Formula  Symmetry  Case  Theory  Theoretical largest gap near E_F [eV]  Theoretical E_gap (HOMO-LUMO) [eV]  Largest local magnetic moment (spin contribution) [μ_B]
Ga3P2As  P3m1  Ge on the Ga site (site 4 of 6), 1 in 18  hybrid DFT (HSE06)  0.924  0.000  0.119